{"compound": "Al2Fe3Si", "space_group": "#194", "method": "DFT (r2SCAN)", "density of electronic states g(E) within roughly 0.4 eV on either side of the Fermi level [states/eV per atom]": 0.435, "spin polarisation near the Fermi level [%]": -16.38, "maximum local spin moment [μB]": 1.954}
{"compound": "NbS", "space_group": "P-3m1", "system": "V substituting for Nb, 1 in 18", "method": "hybrid DFT (HSE06)", "density of electronic states g(E) within roughly 0.4 eV on either side of the Fermi level [states/eV per atom]": 0.503}
{"compound": "NTaW", "space_group": "#129", "method": "DFT-LDA", "density of electronic states g(E) within roughly 0.4 eV on either side of the Fermi level [states/eV per atom]": 0.265}
{"compound": "Ba3O9ScTi2", "space_group": "#164", "system": "point defect Zr_{Ti}, site fraction 1/4", "method": "DFT (PBEsol)", "density of electronic states g(E) within roughly 0.4 eV on either side of the Fermi level [states/eV per atom]": 0.565, "spin polarisation near the Fermi level [%]": -12.69, "total magnetic moment per cell [μB]": 0.985, "maximum local spin moment [μB]": 0.106}
{"compound": "AgAuZr2", "space_group": "#123", "system": "point defect v_{Zr}⁰, simulation box of 32 atoms", "method": "DFT (PBEsol)", "density of electronic states g(E) within roughly 0.4 eV on either side of the Fermi level [states/eV per atom]": 1.006}
{"compound": "C3Hf7", "space_group": "#166", "method": "r2SCAN+SOC", "density of electronic states g(E) within roughly 0.4 eV on either side of the Fermi level [states/eV per atom]": 0.548}
{"compound": "LaAuIn5", "space_group": "P4/mmm", "system": "Pb substituting for In (12-fold site), 1 in 20", "method": "DFT (r2SCAN)", "density of electronic states g(E) within roughly 0.4 eV on either side of the Fermi level [states/eV per atom]": 0.431}
{"compound": "Ag7AlAu3", "space_group": "#143", "system": "point defect v_{Ag}⁰ (next to 9 Ag and 3 Au), simulation box of 33 atoms", "method": "TM", "density of electronic states g(E) within roughly 0.4 eV on either side of the Fermi level [states/eV per atom]": 0.292}
{"compound": "NiRh2Ta", "space_group": "#123", "method": "optPBE-vdW", "density of electronic states g(E) within roughly 0.4 eV on either side of the Fermi level [states/eV per atom]": 0.682}
{"compound": "FePt5", "space_group": "#12", "method": "DFT (PBEsol)", "density of electronic states g(E) within roughly 0.4 eV on either side of the Fermi level [states/eV per atom]": 1.022, "maximum local spin moment [μB]": 3.179}
{"compound": "Al5In", "space_group": "#123", "system": "point defect In_{Al}⁰ (site 2 of 3), simulation box of 54 atoms", "method": "r2SCAN+D3(BJ)-ATM", "remark": "doubtful", "density of electronic states g(E) within roughly 0.4 eV on either side of the Fermi level [states/eV per atom]": 0.362}
{"compound": "TaSi2", "space_group": "P3112", "system": "V substituting for Si, 1 in 18", "method": "HISS", "density of electronic states g(E) within roughly 0.4 eV on either side of the Fermi level [states/eV per atom]": 0.249}
{"compound": "Ga2MnNiRh4", "space_group": "#123", "method": "BEEF-vdW", "density of electronic states g(E) within roughly 0.4 eV on either side of the Fermi level [states/eV per atom]": 0.732, "spin polarisation near the Fermi level [%]": -3.73, "maximum local spin moment [μB]": 3.536}
{"compound": "Pd4Pt5", "space_group": "#139", "method": "HISS", "density of electronic states g(E) within roughly 0.4 eV on either side of the Fermi level [states/eV per atom]": 0.965}
{"compound": "ordered Mg1.5Zn0.5ScAu", "space_group": "#115", "system": "point defect v_{Sc}⁰, simulation box of 32 atoms", "method": "DFT (PBEsol)", "density of electronic states g(E) within roughly 0.4 eV on either side of the Fermi level [states/eV per atom]": 0.563}
{"compound": "Sc3TaCo4", "space_group": "P4/mmm", "system": "Fe substituting for Co (8-fold site), 1 in 16", "method": "DFT (r2SCAN)", "remark": "doubtful: the cell isn't fully relaxed", "density of electronic states g(E) within roughly 0.4 eV on either side of the Fermi level [states/eV per atom]": 0.465, "spin polarisation near the Fermi level [%]": 44.96, "total magnetic moment per cell [μB]": 10.06, "maximum local spin moment [μB]": 2.104}
{"compound": "CaLa2CoBi", "space_group": "P4/mmm", "system": "neutral Ca-on-La antisite, 30-atom cell", "method": "hybrid DFT (HSE06)", "density of electronic states g(E) within roughly 0.4 eV on either side of the Fermi level [states/eV per atom]": 0.476}
{"compound": "AgCoNbRu", "space_group": "#47", "system": "point defect Pt_{Ru}, 12.5% Pt doping", "method": "DFT (PBEsol)", "density of electronic states g(E) within roughly 0.4 eV on either side of the Fermi level [states/eV per atom]": 0.701, "total magnetic moment per cell [μB]": 4.22, "maximum local spin moment [μB]": 0.644}
{"compound": "NiSi2Zr2", "space_group": "#12", "system": "point defect Sb_{Si} (4-fold site), site fraction 1/12", "method": "DFT (r2SCAN)", "density of electronic states g(E) within roughly 0.4 eV on either side of the Fermi level [states/eV per atom]": 0.520}
{"compound": "MgSc2Ni", "space_group": "P4/mmm", "method": "hybrid DFT (HSE06)", "density of electronic states g(E) within roughly 0.4 eV on either side of the Fermi level [states/eV per atom]": 0.544}
{"compound": "NiRh2Sc", "space_group": "#123", "method": "HISS", "density of electronic states g(E) within roughly 0.4 eV on either side of the Fermi level [states/eV per atom]": 0.637}
{"compound": "Au2CuIn2Sn", "space_group": "P-4m2", "system": "Al substituting for In (4-fold site), 1 in 8", "method": "DFT (PBEsol)", "density of electronic states g(E) within roughly 0.4 eV on either side of the Fermi level [states/eV per atom]": 0.368}
{"compound": "N5Ta3V2", "space_group": "#187", "method": "TASK", "density of electronic states g(E) within roughly 0.4 eV on either side of the Fermi level [states/eV per atom]": 0.076}
{"compound": "MnTe4Ti", "space_group": "#164", "method": "rVV10", "density of electronic states g(E) within roughly 0.4 eV on either side of the Fermi level [states/eV per atom]": 0.661, "spin polarisation near the Fermi level [%]": -10.58, "maximum local spin moment [μB]": 3.001}